SiH₃SiH₂/MoSi₂(110) (tetragonal phase, Mo/Si-terminated) by rev-vdW-DF2 (remark: an adsorbate has partly split) => nearest-neighbor distance from adsorbate Si to surface Si 2.33 angstrom, d_min(Si–Mo), adsorbate Si to surface Mo 2.51 angstrom, d_min(H–Mo), adsorbate H to surface Mo 1.83 angstrom, longest Si-H bond length in the adsorbate 1.77 angstrom, r(Si–Si) within the adsorbate 2.68 angstrom
SiCl adsorbed on Ni/Si-terminated NiSi(111) precovered with 3.5 Cl per nm², 1.16 nm² cell by rev-vdW-DF2 => nearest-neighbor distance from adsorbate Si to surface Si 2.37 angstrom, d_min(Si–Ni), adsorbate Si to surface Ni 2.40 angstrom, Si–Cl bond distance in the adsorbate 2.05 angstrom